monoclinic GdPtF₇ (space group P2₁/c)
functional: DFT (r2SCAN)
theoretical change in the smallest direct energy gap per unit volumetric strain: -2.18 eV
volume scaling exponent of the magnetic moment: 0.00
bulk modulus −V(∂P/∂V): 50.7 GPa

tetragonal ZrTiPdIn (space group P4mm)
functional: DFT (r2SCAN)
magnetic moment: 0.19 μB per atom

monoclinic Tl₂CaIrO₆ (space group P2₁/c)
functional: DFT (r2SCAN)
size of the spin moment per iridium atom with spin-orbit interaction included: 0.48 μB
total spin magnetization with SOC: 1.02 μB per formula unit

CaScCr2O8 (space group I-4m2)
functional: r²SCAN+U
N_3d(EF) of Ca in states/(eV·Ca atom): 0.012
N_3d(EF) of Sc in states/(eV·Sc atom): 0.058
N_3d(EF) of Cr in states/(eV·Cr atom): 0.41
N_2p(EF) of O in states/(eV·O atom): 0.096